formula  symmetry  system  method  remark  result
cubic MgF2  Pa-3  O dopant on a F site, site fraction 1/16  mBJ  -  net spin magnetic moment per cell 1 Bohr magnetons; largest single-site spin moment (m_max) 0.780 Bohr magnetons
rhombohedral AlFeBi2O6  R3  Sn dopant on a Bi site (site 2 of 2), site fraction 1/8  DFT (PBEsol)  not the ground state  net spin magnetic moment per cell 19 Bohr magnetons; largest single-site spin moment (m_max) 3.920 Bohr magnetons
tetragonal InLiO2  -  Ti dopant on an In site, 12.5% Ti doping  RPBE+U  doubtful  net spin magnetic moment per cell 0.293 Bohr magnetons; largest single-site spin moment (m_max) 0.231 Bohr magnetons
hexagonal CaFCl  P6_3/mmc  Sc dopant on a Ca site, site fraction 1/8  DFT (r2SCAN)  -  net spin magnetic moment per cell 1 Bohr magnetons; largest single-site spin moment (m_max) 0.524 Bohr magnetons
trigonal ordered Sn0.25Ge0.625Si0.125  P3m1  In dopant on a Sn site (next to 1 Ge and 3 Si), 25% In doping  DFT-LDA  doubtful: the smearing may have much effect on the result  net spin magnetic moment per cell 0.113 Bohr magnetons; largest single-site spin moment (m_max) 0.022 Bohr magnetons
GeBiSbSe4  -  P dopant on a Se site (next to 3 Bi and 3 Sb) in a sheet, site fraction 1/16  DFT (PBEsol)  doubtful: the moment doesn't fit the electron count, so bands are partly filled on this k-mesh  net spin magnetic moment per cell 0.773 Bohr magnetons; largest single-site spin moment (m_max) 0.055 Bohr magnetons
KHgAs  P63/mmc  neutral As vacancy, 24-atom cell  mBJ  doubtful: the moment doesn't fit the electron count, so bands are partly filled on this k-mesh  net spin magnetic moment per cell 0.778 Bohr magnetons; largest single-site spin moment (m_max) 0.040 Bohr magnetons
orthorhombic AlF3  Cmcm  neutral vacant F site (site 1 of 4), periodic cell with 24 atoms  DFT-LDA  -  net spin magnetic moment per cell 1 Bohr magnetons; largest single-site spin moment (m_max) 0.530 Bohr magnetons
tetragonal Al2Sc4GaN7  I4mm  C dopant on a N site (site 7 of 7), 14.3% C doping  DFT (PBE)  doubtful  net spin magnetic moment per cell 0.315 Bohr magnetons; largest single-site spin moment (m_max) 0.096 Bohr magnetons
trigonal Hf3SSe5  P3m1  Br dopant on a Se site (site 1 of 5), site fraction 1/20  PBE+D3(BJ)  doubtful  net spin magnetic moment per cell 0.244 Bohr magnetons; largest single-site spin moment (m_max) 0.025 Bohr magnetons
rhombohedral ordered Mg0.5Cd0.5S0.5Se0.5  R3m  P dopant on a S site, site fraction 1/7  vdW-DF-C09  -  net spin magnetic moment per cell 1 Bohr magnetons; largest single-site spin moment (m_max) 0.516 Bohr magnetons
MnCr2O4  F-43m  neutral O vacancy (site 2 of 2), 28-atom cell  DFT (r2SCAN)  -  net spin magnetic moment per cell 24 Bohr magnetons; largest single-site spin moment (m_max) 4.016 Bohr magnetons
Li2CN2  I4/mmm  S substituting for N, 1 in 18  DFT (PBE)  doubtful: the moment doesn't fit the electron count, so bands are partly filled on this k-mesh  net spin magnetic moment per cell 0.852 Bohr magnetons; largest single-site spin moment (m_max) 0.132 Bohr magnetons
monoclinic ordered Hf0.25Zr0.25Ti0.5O2  Pm  neutral vacant Ti site (site 1 of 2), periodic cell with 24 atoms  PBE+U  -  net spin magnetic moment per cell 4 Bohr magnetons; largest single-site spin moment (m_max) 0.974 Bohr magnetons
tetragonal HfZn2O4  I4_1/amd  P dopant on an O site, site fraction 1/16  DFT (PBEsol)  doubtful  net spin magnetic moment per cell 0.332 Bohr magnetons; largest single-site spin moment (m_max) 0.094 Bohr magnetons
spinel Si3N4  -  B dopant on a Si site (6-fold site), site fraction 1/12  DFT (PBE)  doubtful  net spin magnetic moment per cell 1 Bohr magnetons; largest single-site spin moment (m_max) 0.288 Bohr magnetons
monoclinic Si2GeO6  C2  Al dopant on a Ge site, site fraction 1/4  DFT (r2SCAN)  -  net spin magnetic moment per cell 1 Bohr magnetons; largest single-site spin moment (m_max) 0.214 Bohr magnetons
orthorhombic K2GeAs2  Ibam  neutral vacant As site, periodic cell with 30 atoms  r2SCAN+D3(BJ)  -  net spin magnetic moment per cell 1 Bohr magnetons; largest single-site spin moment (m_max) 0.127 Bohr magnetons
Rb2PbCl6  Fm-3m  Bi substituting for Pb, 1 in 4  mBJ  -  net spin magnetic moment per cell 1 Bohr magnetons; largest single-site spin moment (m_max) 0.139 Bohr magnetons
calcite (CaCO3)  -  Al dopant on a C site, 25% Al doping  DFT (PBE)  -  net spin magnetic moment per cell 1 Bohr magnetons; largest single-site spin moment (m_max) 0.350 Bohr magnetons
tetragonal ordered Mg0.5Zn0.5F2  P-42_1m  Sb dopant on a Zn site, site fraction 1/4  MS2  -  net spin magnetic moment per cell 1 Bohr magnetons; largest single-site spin moment (m_max) 0.330 Bohr magnetons
trigonal Al2InP3  P3m1  Ge dopant on an Al site (site 2 of 2), site fraction 1/8  DFT (PBEsol)  doubtful: the moment doesn't fit the electron count, so bands are partly filled on this k-mesh  net spin magnetic moment per cell 0.778 Bohr magnetons; largest single-site spin moment (m_max) 0.077 Bohr magnetons
monoclinic Al3Ga2ScN6  Cm  neutral vacant N site (site 3 of 6), periodic cell with 36 atoms  r2SCAN+rVV10  -  net spin magnetic moment per cell 1 Bohr magnetons; largest single-site spin moment (m_max) 0.136 Bohr magnetons
cubic perovskite TiSrO3  -  neutral Ti-on-Sr antisite, periodic cell with 40 atoms  PBEsol+U  -  net spin magnetic moment per cell 2 Bohr magnetons; largest single-site spin moment (m_max) 1.845 Bohr magnetons
tetragonal Ni2MgO4  I4_1/a  In dopant on a Mg site, site fraction 1/4  mBJ  -  net spin magnetic moment per cell 9 Bohr magnetons; largest single-site spin moment (m_max) 1.308 Bohr magnetons
tetragonal LiBr  I4/mmm  neutral vacant Br site, +2% biaxial strain in the (001) plane, 32-atom supercell  DFT (r2SCAN)  -  net spin magnetic moment per cell 1 Bohr magnetons; largest single-site spin moment (m_max) 0.018 Bohr magnetons
W2Se3Te  P3m1  P substituting for Te, 25% P  DFT-LDA  doubtful  net spin magnetic moment per cell 0.024 Bohr magnetons; largest single-site spin moment (m_max) 0.002 Bohr magnetons
HfZr3O8  P-4m2  Y substituting for Zr (site 2 of 2), 1 in 12  DFT (PBE)  doubtful  net spin magnetic moment per cell 0.954 Bohr magnetons
trigonal ordered CuGa0.5Al0.5O2  P-3m1  Zn dopant on a Cu site, doped at 1 in 8, biaxially strained by -3% in the (0001) plane  DFT (PBEsol)  doubtful: the moment doesn't fit the electron count, so bands are partly filled on this k-mesh  net spin magnetic moment per cell 0.722 Bohr magnetons; largest single-site spin moment (m_max) 0.142 Bohr magnetons
RbMnSb  P4/nmm  Mg substituting for Mn, under -1.5% of biaxial strain in the (001) plane (on the ordered crystal's own axes), 1 in 8  DFT (PBEsol)  -  net spin magnetic moment per cell 5.002 Bohr magnetons; largest single-site spin moment (m_max) 3.815 Bohr magnetons
Li2MnV3O8  R3  neutral Li vacancy (6-fold site), 28-atom cell  DFT (PBE)  -  net spin magnetic moment per cell 15 Bohr magnetons; largest single-site spin moment (m_max) 4.104 Bohr magnetons
monoclinic V2MgO6  C2/m  neutral vacant O site (2-fold site), periodic cell with 27 atoms  DFT (PBEsol)  -  net spin magnetic moment per cell 2 Bohr magnetons; largest single-site spin moment (m_max) 1.433 Bohr magnetons